Simulation summary

compound; space group; functional; volume per atom [Å³ per atom]
intermetallic Ir7Zn; Fm-3m; PET-MAD-S 1.6 (machine-learned potential); 14.1